| formula | system | theory | remark | result |
|---|---|---|---|---|
| V_Si with 3 H atoms added, near the interface of Si4O5N2 on Si(001) | 1.0 angstroms inside the silicon from interface 1 | hybrid DFT (HSE06) | one site in one model; its rebonding leaves an atom further out short of a bond; not checked against measurements | E_B (positive = exothermic binding) from 3 atomic H, same charge +2 on both sides of the reaction 7.99 eV |
| a Ga vacancy with added 3 H near the interface of SiO2 on the polar faces of GaN | 3.3 Å into the GaN from interface 1, the Ga face, (0001), of GaN against SiO2 | hybrid DFT (HSE06) | one site in one model; a broken-symmetry spin state; not checked against measurements | E_B (positive = exothermic binding) from 3 atomic H, same charge +1 on both sides of the reaction 13.88 eV |
| a Si vacancy with added 3 H near the interface of HfO2 on Si(001) | 3.1 Å into the Si from interface 1, the upper (001) face of Si against HfO2 | DFT (r2SCAN) | one site in one model; includes a wider rearrangement of the stack; its rebonding leaves an atom further out short of a bond; not checked against measurements | energy gained on binding 3 isolated hydrogen atoms, Fermi level at the VBM of Si 7.96 eV; E_b relative to 3 isolated H atoms (E_b > 0 if bound), E_F at midgap of Si 8.63 eV |